Co₄Zn(110) slab (I4/m), 11.8 Å film by HSE06 (remark: doubtful: it includes the strain energy of another functional's geometry) → γ_surf 1.83 J/m2
TiRhPdGa (I-4m2), Sn(Ga) defect, 1 in 8 by PET-MAD-S 1.6 (machine-learned potential) → ΔE_sub 0.62 eV
CaHOF(100) slab (Pmn2₁), 7.0 Å film by HLE16 → theoretical Eg (direct) 5.889 eV
Rb₃AuI₂ (I4/mmm) by PBEsol → single-crystal elastic constant C13 2.71 GPa, single-crystal elastic constant C33 27.09 GPa, single-crystal elastic constant C44 2.65 GPa, ν (Hill average) 0.296, polycrystalline longitudinal sound velocity 2.051 km/s, vt (polycrystal) 1.105 km/s
rhombohedral nickel carbide, Al(Ni) defect, 4.17% Al by HSE06 → electronic density of states near the Fermi level (within about 0.4 eV) 0.327 states/eV per atom
Zr₂Al₃(110) slab (P4/m), 14.0 Å film by PBEsol → E_vac − EF 3.70 eV
ScPtGaAl, (110)-cut slab, about 12 Å thick (on the ordered crystal's own axes), with Lu for the outermost Sc by r2SCAN → E_vac − EF 3.13 eV
In2Sn3S7 (P21/m), neutral S vacancy (site 6 of 7), 48-atom cell by r2SCAN → mean radial shift ⟨Δr⟩ of the defect's first neighbours (negative if inward) 0.243 angstrom, maximum atomic displacement in the host lattice 0.612 angstrom
KRhTe₂ (P-3m1) by PBEsol → ΘD (elastic) 226.0 K
ordered Rb₀.₅Li₀.₅Br(100) slab (Immm), 6.4 Å film by vdW-DF3-opt2 → ionization energy 5.88 eV
Pd₂Te, (001)-cut slab, about 12 Å thick by HSE06 → E_vac − EF 4.43 eV
RuAgO₃ (Pmmm), neutral V(O) defect (2-fold site), 30-atom cell, from the pure elements by r2SCAN → formation energy 3.56 eV
PtPd2Au (R-3m), (11-20) surface, 11.1 Å film by PBEsol → γ_surf 1.87 J/m2
Sr₄SnO₆ (R-3c), neutral V(Sr) defect (6-fold site), 44-atom cell, from the pure elements by PBEsol → formation energy 7.18 eV
ordered PbSe₀.₈Te₀.₂(100) slab (Immm), 8.7 Å film by PBEsol → electron affinity 3.80 eV
MnO2 (I4/m), (110) surface, 20.6 Å film by PBEsol (remark: not the ground state) → electron affinity 6.71 eV; vs lab value: MnO2 (β, P42/mnm): electron affinity 5.29 eV (pyrolytic, high vacuum after heat treatment)
ZrSn₂S₅Se (Cm), free-standing 2D crystal, 2 layers by HISS → theoretical energy band gap 1.71 eV
antiperovskite Ti₃InN, Bi(In) defect, 1 in 8 by SOGGA (remark: doubtful: it includes the strain energy of another functional's geometry) → ΔE_sub 1.36 eV
Li6UO6 (R-3m), (10-11) surface, 5.2 Å film by rVV10+SOC → ionization energy 4.56 eV
Ti₃Ge (Pm-3n), Zn(Ge) defect, 1 in 8 by r2SCAN → ΔE_sub 1.25 eV
ordered In₀.₃₇₅Ga₀.₆₂₅Te₀.₁₂₅Se₀.₈₇₅ (P3m1), neutral V(In) defect (site 2 of 3), 48-atom cell by r2SCAN+D3(BJ) → mean radial shift ⟨Δr⟩ of the defect's first neighbours (negative if inward) -0.385 angstrom, maximum atomic displacement in the host lattice 1.746 angstrom
RbKAuAs (Ama2), Zn substituting for Au, 1 in 8 by PBEsol (remark: doubtful) → ΔE_sub 0.95 eV
Fe4PdNi5 (Pmmm) by r2SCAN → electronic density of states near the Fermi level (within about 0.2 eV) 0.604 states/eV per atom, spin polarization ratio near the Fermi energy -54.78 %, largest atomic spin magnetic moment 3.001 μB
YCrO₄F (C2/m), neutral V(Cr) defect, 28-atom cell, from the pure elements by WC (remark: doubtful: it includes the strain energy of another functional's geometry) → formation energy 9.68 eV
Ta₆PdPt (Pm-3) by EAM (force field) → mean atomic volume 18.2 Å3/atom
Ta2W3TiC6 (P4mm), Ge substituting for C (next to 4 Ta and 2 W), 1 in 24 by r2SCAN → unit cell dimension a 3.128 angstrom, c 13.33 angstrom, average distance from the impurity site to the 6 nearest atoms 2.435 angstrom, atomic volume change ΔΩ/Ω0 2.782 %
KO₃I (P2₁/m) by SCAN (remark: doubtful: it includes the strain energy of another functional's geometry) → formation enthalpy -1.11 eV atom⁻¹; vs lab value: formation enthalpy -508.2 kJ/mol (monoclinic, 298 K)
C15b YbCu₄In, neutral V(Yb) defect, 24-atom cell, from the pure elements by PBEsol → formation energy 2.48 eV
PbTe₂ (I4/mcm), Br(Te) defect, 1 in 16 by MACE-MPA-0 (machine-learned potential) → ΔE_sub -0.76 eV
Pt₂BiTe₃ (P-3m1), Sb(Bi) defect, 1 in 6 by r2SCAN → electronic density of states near the Fermi level (within about 0.4 eV) 0.385 states/eV per atom
TiFe₂Co₅ (I4/mmm), neutral V(Co) defect (14-fold site), 32-atom cell, from the pure elements by MACE-MPA-0 (machine-learned potential) → formation energy 1.70 eV
Fe₂NiZnN (P4/mmm) by PBEsol → single-crystal elastic constant C13 121.5 GPa, single-crystal elastic constant C33 363.2 GPa, single-crystal elastic constant C44 84.06 GPa, largest atomic spin magnetic moment 1.698 μB, ν (Hill average) 0.288